First-principles data

Cs5AuO2Se in P4/mmm by LAK => CBM effective mass 1.00 m0
Sr<sub>2</sub>LuFeO<sub>6</sub> in Fm-3m by r²SCAN (remark: not the ground state) => CBM effective mass 0.87 m0
Ge5S2Se2Te in R3m by GGA-PBEsol (remark: doubtful: it relaxed to a cell whose proportions differ from the given one's by over 8%) => CBM effective mass 0.13 m0
Mg<sub>2</sub>MoO<sub>5</sub> in Cmcm by GGA-PBEsol => CBM effective mass 1.35 m0
CaTlSeCl in R3m by DFT-LDA => CBM effective mass 1.17 m0
K<sub>2</sub>GeSeTe in P2<sub>1</sub>/m by BEEF-vdW => CBM effective mass 0.37 m0
LiYOS in P4/nmm by r²SCAN => CBM effective mass 0.46 m0
osmium tetraphosphide in C222<sub>1</sub> by r²SCAN => CBM effective mass 0.34 m0